Calculated properties

formula, space group, case, method, remark, result
rutile MgF2, P4_2/mnm, "C_i, at the chemical-potential limit giving the lowest formation energy, Δμ(C) = 0 eV (elemental reference)", r2SCAN with HSE06 band edges, a lower state may be missing; not checked against measurements, defect formation energy of the +1 charge state for EF at the valence band edge 3.96 eV
ordered InAs0.25P0.75, P-43m, "Cr_i, chemically ordered alloy, growth conditions giving the lowest formation energy, Δμ(Cr) = -0.47 eV with respect to elemental Cr", r2SCAN+rVV10 with HSE06 band edges, a lower state may be missing; not checked against measurements, defect formation energy of the +2 charge state for EF at the valence band edge 0.85 eV; defect formation energy of the +1 charge state for EF at the valence band edge 0.97 eV; defect formation energy with EF halfway between the VBM and CBM 1.54 eV
Ge4Se3S, P-1, "Er on Ge's site, an ordered alloy, on the 2i site with 1 S + 2 Se neighbours at a mean 2.53 Å, in the growth that favours it most, with chemical potentials relative to the elements of -5.03 eV for Er and 0 eV for Ge", r2SCAN+rVV10 with HSE06 band edges + a hydrogenic model with r2SCAN's band mass, the guest's 4f shell is frozen; not checked against measurements, defect formation energy of the 0 charge state for EF at the valence band edge 2.09 eV
MgZn3Se4, P-43m, "Sc on Mg's site, an ordered alloy, in the growth that favours it most, with chemical potentials relative to the elements of -2.4 eV for Sc and -1.24 eV for Mg", r2SCAN with HSE06 band edges + a polaron self-interaction correction, not checked against measurements, defect formation energy of the 0 charge state for EF at the valence band edge 1.55 eV
tetragonal BaTiO3, -, "Pd_i, at the chemical-potential limit giving the lowest formation energy, Δμ(Pd) = 0 eV (elemental reference)", r2SCAN with HSE06 band edges, the perfect host is probably unstable at 0 K; not converged with the cell's size; a lower state may be missing; not checked against measurements, defect formation energy of the +4 charge state for EF at the valence band edge -1.15 eV
MgZn7Se8, F-43m, "interstitial Ru, an ordered alloy, in the growth that favours it most, with chemical potentials relative to the elements of 0 eV for Ru", r2SCAN with HSE06 band edges, a lower state may be missing; not checked against measurements, defect formation energy of the +2 charge state for EF at the valence band edge 1.01 eV; defect formation energy of the +1 charge state for EF at the valence band edge 2.00 eV; defect formation energy of the 0 charge state for EF at the valence band edge 3.62 eV; defect formation energy of the -1 charge state for EF at the valence band edge 6.46 eV; defect formation energy of the -2 charge state for EF at the valence band edge 9.21 eV; defect formation energy with EF halfway between the VBM and CBM 3.25 eV
orthorhombic Sb2Se3, Pnma, "W_i, atoms exchanged with reservoirs of the pure elements", DFT-HSE06, a lower state may be missing; a hybrid suits this metal reservoir poorly; not checked against measurements, defect formation energy of the -4 charge state for EF at the valence band edge 7.10 eV
rhombohedral GeTe, -, "C_i, at the chemical-potential limit giving the lowest formation energy, Δμ(C) = 0 eV (elemental reference)", r2SCAN+rVV10 with HSE06 band edges, a lower state may be missing; the defect may not keep this charge in a larger cell; not checked against measurements, defect formation energy of the -3 charge state for EF at the valence band edge 4.82 eV; defect formation energy of the -4 charge state for EF at the valence band edge 5.71 eV
monoclinic Ga2O3, -, "P_O, 4i lattice site bonded to 3 Ga, mean bond length 1.87 Å, formation energies referenced to the elements in their standard phases", DFT-HSE06, an unsure finite-size correction; not checked against measurements, defect formation energy of the +7 charge state for EF at the valence band edge -8.42 eV
ordered AlSb0.75As0.25, P-43m, "Ag_Al, ordered alloy, at the chemical-potential limit that minimizes the defect formation energy, μ_Ag = 0 eV and μ_Al = -0.48 eV referenced to the elements", r2SCAN+rVV10 with HSE06 band edges, not converged with the cell's size; not checked against measurements, defect formation energy of the +1 charge state for EF at the valence band edge 1.75 eV
Si2CN4, Aea2, "Ti_i, μ_Ti − μ_Ti(elemental) = -3.99 eV", r2SCAN with HSE06 band edges, a lower state may be missing; the host itself is unstable; the chemical potentials are unsure; not checked against measurements, defect formation energy of the +1 charge state for EF at the valence band edge 1.98 eV; defect formation energy of the 0 charge state for EF at the valence band edge 4.66 eV; defect formation energy of the -1 charge state for EF at the valence band edge 8.42 eV; defect formation energy of the -2 charge state for EF at the valence band edge 12.60 eV; defect formation energy with EF halfway between the VBM and CBM 4.66 eV
rhombohedral Bi2Te3, R-3m, "Hf on Bi's site, in the growth that favours it most, with chemical potentials relative to the elements of -2.04 eV for Hf and 0 eV for Bi", r2SCAN+rVV10 with HSE06 band edges + a hydrogenic model with r2SCAN's band mass, not checked against measurements, defect formation energy of the 0 charge state for EF at the valence band edge 0.74 eV
Zn2SnO4, P4122, "interstitial Au, in the growth that favours it most, with chemical potentials relative to the elements of 0 eV for Au", r2SCAN with HSE06 band edges, a lower state may be missing; not checked against measurements, defect formation energy of the +2 charge state for EF at the valence band edge 0.50 eV; defect formation energy of the +1 charge state for EF at the valence band edge 1.39 eV; defect formation energy with EF halfway between the VBM and CBM 3.02 eV
tetragonal perovskite PbTiO3, -, "As_O, Wyckoff position 1b, coordinated by 1 Ti at an average distance of 1.76 Å, chemical potentials referenced to the elemental phases (Δμi = 0)", DFT-HSE06, an unsure finite-size correction; not checked against measurements, defect formation energy of the +7 charge state for EF at the valence band edge -2.19 eV
zinc-blende CdS, -, "Bi_S, optimal growth conditions for doping, Bi at 0 eV and S at -1.61 eV on a chemical-potential scale where the pure elements are 0", r2SCAN with HSE06 band edges, an unsure finite-size correction; not checked against measurements, defect formation energy of the +5 charge state for EF at the valence band edge -0.13 eV; defect formation energy of the +4 charge state for EF at the valence band edge -0.08 eV; defect formation energy of the +3 charge state for EF at the valence band edge -0.11 eV
B-Ta2O5, C2/c, "Co_i, at the chemical-potential limit giving the lowest formation energy, Δμ(Co) = 0 eV (elemental reference)", r2SCAN with HSE06 band edges, a lower state may be missing; not checked against measurements, defect formation energy of the +4 charge state for EF at the valence band edge -8.64 eV; defect formation energy of the +3 charge state for EF at the valence band edge -7.75 eV; defect formation energy of the +2 charge state for EF at the valence band edge -5.56 eV; defect formation energy of the +1 charge state for EF at the valence band edge -2.37 eV; defect formation energy with EF halfway between the VBM and CBM -0.82 eV
3R-MoS2, R3m, "Pb_Mo, optimal growth conditions for doping, Pb at -1.34 eV and Mo at -2.97 eV on a chemical-potential scale where the pure elements are 0", r2SCAN+rVV10 with HSE06 band edges, the defect may not keep this charge in a larger cell; not checked against measurements, defect formation energy of the +1 charge state for EF at the valence band edge 5.58 eV
rhombohedral Bi2Se3, R-3m, "Co_i, at the chemical-potential limit giving the lowest formation energy, Δμ(Co) = 0 eV (elemental reference)", r2SCAN+rVV10 with HSE06 band edges, a lower state may be missing; not checked against measurements, defect formation energy of the +3 charge state for EF at the valence band edge -0.02 eV; defect formation energy of the +2 charge state for EF at the valence band edge -0.44 eV; defect formation energy of the +1 charge state for EF at the valence band edge 0.15 eV; defect formation energy with EF halfway between the VBM and CBM 0.37 eV
YAl3N4, Cm, "Bi on Y's site, an ordered alloy, in the growth that favours it most, with chemical potentials relative to the elements of 0 eV for Bi and -2.89 eV for Y", r2SCAN with HSE06 band edges, the host itself is unstable; the chemical potentials are unsure; the defect may not keep this charge in a larger cell; not checked against measurements, defect formation energy of the -2 charge state for EF at the valence band edge 10.86 eV
MgAl2O4 spinel, Fd-3m, "Be_Mg, optimal growth conditions for doping, Be at -0.36 eV and Mg at -0.42 eV on a chemical-potential scale where the pure elements are 0", r2SCAN with HSE06 band edges + a polaron self-interaction correction, not checked against measurements, defect formation energy of the +1 charge state for EF at the valence band edge -0.49 eV
wurtzite InN, -, "Ir_In, for atomic reservoirs at Δμ(Ir) = -1.17 eV and Δμ(In) = 0 eV, zero being the pure element", r2SCAN with HSE06 band edges, an unsure finite-size correction; not checked against measurements, defect formation energy of the +3 charge state for EF at the valence band edge 2.06 eV; defect formation energy of the +2 charge state for EF at the valence band edge 2.13 eV; defect formation energy with EF halfway between the VBM and CBM 2.81 eV
ordered Mg0.5Zn0.5O, Pmc2_1, "Ce_Zn, ordered alloy, at the chemical-potential limit that minimizes the defect formation energy, μ_Ce = -4.6 eV and μ_Zn = 0 eV referenced to the elements", r2SCAN with HSE06 band edges, the host itself is unstable; the chemical potentials are unsure; not checked against measurements, defect formation energy of the +1 charge state for EF at the valence band edge -1.23 eV
alpha-GeSe, Pnma, "Ca_Ge, optimal growth conditions for doping, Ca at -4.2 eV and Ge at 0 eV on a chemical-potential scale where the pure elements are 0", r2SCAN+rVV10 with HSE06 band edges, not checked against measurements, defect formation energy of the 0 charge state for EF at the valence band edge 0.62 eV; defect formation energy with EF halfway between the VBM and CBM 0.62 eV
GaAl3P4, P-43m, "Sr on Ga's site, an ordered alloy, in the growth that favours it most, with chemical potentials relative to the elements of -2.39 eV for Sr and -0.81 eV for Ga", r2SCAN with HSE06 band edges, not converged with the cell's size; not checked against measurements, defect formation energy of the +1 charge state for EF at the valence band edge 3.10 eV; defect formation energy of the 0 charge state for EF at the valence band edge 3.29 eV; defect formation energy of the -1 charge state for EF at the valence band edge 4.04 eV; defect formation energy with EF halfway between the VBM and CBM 2.89 eV